Simulation summary

## bare 4H-SiC(11-20) with adsorbed SiCl4, not dissociated, surface concentration 0.93E14 cm-2
RPA@PBEsol//r2SCAN+rVV10 results
remark: not checked against measurements; at best metastable, as a reacted form is lower in r2SCAN+rVV10
adsorption energy E_ads (negative = exothermic): -0.43 eV

## Ru(EtCp)2 adsorbed on diamond(100)-(2×1), with one H on each dimer atom, not dissociated, surface concentration 0.99E14 cm-2
r2SCAN+rVV10 results
remark: not checked against measurements
adsorption energy E_ads (negative = exothermic): -0.79 eV

## clean (110) surface of molybdenum, reaction benzotriazole → C6H4N3* + H* (by N-H scission), simulation cell cross-section 1.12 nm²
rev-vdW-DF2//r2SCAN+rVV10 results
remark: r2SCAN+rVV10 missed its lab check on barriers
transition-state energy relative to the adsorbed state: 0.94 eV
transition-state energy relative to the separated reactants: -2.78 eV

## oxidative addition reaction Mo(CO)5 + SiH2Cl2 → MoH(SiHCl2)(CO)5 in the gas phase
transition-state theory with Eckart tunneling on ωB97M-V//ωB97X-D3(BJ) (ωB97X-V for some structures) results
remark: this method missed its lab check on rates; in ωB97M-V at 300 °C it's limited by collisions, so only an upper bound; overstated, as the saddle lies below the reactants; may be far slower at low pressure; another path may be far faster
log10 of the fraction of collisions leading to reaction at 100 °C (high-pressure limit): 0.0
log10 of the fraction of collisions leading to reaction at 200 °C (high-pressure limit): 0.0
log10 of the fraction of collisions leading to reaction at 300 °C (high-pressure limit): 0.0
log10 of the fraction of collisions leading to reaction at 400 °C (high-pressure limit): -0.2

## gas-phase dissociation GaMe2(acac) → GaMe2 + acac, acac: acetylacetonato
ωB97M-V//ωB97X-D3(BJ) results
remark: not checked against measurements
energy required to break the bond at T = 0 K: 4.67 eV

## tetragonal PbTiO3, 180° DW, (100) wall plane, V_Pb at the wall, epitaxially strained to SrTiO3 (a and b fixed), charge state q = -2, defect at fractional coordinates (0, 0, 0) of the non-polar parent cell, one defect per 65 Å² of wall, planar wall motion
HSE06 on r2SCAN+rVV10 geometries results
remark: not checked against measurements; uncorrected for its images' field, which can attract the wall; may not be converged with the cell's length
energy barrier for the domain wall to step through the defect in the easier direction: 0.310 eV
domain-wall step barrier through the defect, harder direction: 0.448 eV
maximum cumulative energy rise as the domain wall passes the defect, easier direction: 0.617 eV
highest overall energy barrier for domain-wall motion past the defect in the harder direction: 0.617 eV

## aqueous-phase [TiCl(OH)3(H2O)2], distorted octahedral, S = 0
ωB97M-V/SMD//B3LYP-D4 with no outer waters results
WBI of the Ti-Cl bond: 0.56
lowest Ti–OH WBI: 0.95
maximum Ti–OH Wiberg bond index: 1.01
minimum titanium–water Wiberg bond index: 0.23
WBI_max(Ti–OH₂): 0.25

## Sn-alloyed SrTiO3 perovskite with 6 Sn on the Ti sublattice per 8 formula units, 1 SQS cell, unstressed, sp. gr. P21, a_pc ≤ b_pc ≤ c_pc, monodomain, 0 K, const. strain
DFT-LDA results
remark: not checked against measurements; omits the quantum motion that keeps real SrTiO3 non-polar
a-axis relative permittivity between −1 and +1 MV/cm: 23.3
ΔP_a at E = 1 MV/cm: 1.97 μC/cm²
capacitive energy density at an a-axis electric field of 1 MV/cm: 0.99 J/cm³

## tungsten disilicide [I4/mmm, #139], Na diffusing by the vacancy mechanism, Si-site substitutional–vacancy pair, vacancy also on the Si site
PBEsol on r2SCAN geometries results
remark: the same calculation in r2SCAN missed its lab check; may not be converged with the cell's size
E_a for diffusion at constant c_v: 0.96 eV

## 2H-WS2 (monolayer, free-standing), defect: CH_S
dielectric-dependent range-separated hybrid r2SCAN results
thermodynamically stable charge state with the Fermi level at mid-gap: -1 e
highest stable charge state: 0.00 e
lowest stable charge state: -1 e

## Ir(111)-(2×2) with 0.25 ML of O in fcc sites, C atom (in C4H12NSi; bonded to 3 H and Si; one of 2 alike) of reacted SiMe3(NMe2) (split into C4H12NSi (on Ir and O) and CH3 (on O)), 0.98 nm⁻² coverage
r2SCAN ΔSCF on r2SCAN+rVV10 geometries results
remark: not checked against measurements; other products may be lower; the hole is probably overscreened in this small cell
C 1s core-electron binding energy shift (ΔCEBE) from C with 3 H and one Si as bonded neighbours in an isolated DMATMS molecule, adsorbate-free work function added: 0.19 eV
final-state contribution to the C 1s core-level shift relative to C bonded to 3 H and Si in gas-phase SiMe3(NMe2) (work function of the adsorbate-free surface added): -1.78 eV

## amorphous In-Ga-Zn oxide (In:Ga:Zn = 5:1:6), In atom (bonded to 5 O; 3.29 Å from the defect) at interstitial H (charge +1; as a hydroxyl; nearest metals Zn at 2.5 Å, Zn at 2.6 Å, In at 2.7 Å, In at 3.0 Å and Zn at 3.3 Å)
HSE06 on r2SCAN geometries results
remark: such values missed their lab check, which had only other elements; a learned potential made the glass
C_Q(¹¹⁵In): 214 MHz

## gaseous ReO2⁺, triplet, cation of: rhenium dioxide
ωB97M-V//ωB97X-D3(BJ) results
remark: the singlet is spin-contaminated, so the true gap may differ much; a ground state's spin is unsure
S–T gap E_singlet − E_triplet (without ZPVE): 0.09 eV

## (Zn, Ti)-codoped w-AlN with Zn on 8.33% and Ti on 8.33% of cation sites, single-domain (0001) epitaxial film, +3% biaxial strain, alloy modeled by one Al40Zn4Ti4N48 SQS
DFT-LDA results
remark: the same calculation in r2SCAN+rVV10 missed its lab check
substrate-clamped piezoelectric constant d33,f in the out-of-plane direction: 12.72 pm/V

## Pd2Al3 [P-3m1, #164], single Pd self-diffusion hop by the vacancy mechanism, jump distance 2.93 Å, fractional displacement (0.33, 0.67, -0.31)
r2SCAN + a wind-force scattering model results
remark: this method missed its lab check; its sign is often wrong in transition metals
wind effective charge–resistivity product K for current along the hop direction (negative if the atom is pushed with the electrons): -291 μΩ-cm
product of resistivity and wind effective charge number, K, current along the c axis (negative if the atom is pushed with the electrons): -326 μΩ-cm
wind-force coefficient K, product of the wind effective valence and the resistivity, with current normal to the c axis (negative = pushed with the electron flow): -275 μΩ-cm

## trimolybdenum silicide [Pm-3n, #223], off-center substitutional H at the Mo site
RPBE + defect scattering theory results
remark: not checked against measurements
dilute-limit defect resistivity per at.%: 19.9 μΩ cm per at.%